Task: estimate the rev-vdW-DF2 result for free-standing 1T-SnS$_2$ monolayer with Be at the Sn site (remark: such values missed their lab check).
Answer: ε(2−/0) − E$_v$ 1.79 eV, E$_c$ − ε(2−/0) -0.31 eV and absolute (0/-2) transition level (vacuum level = 0) -5.15 eV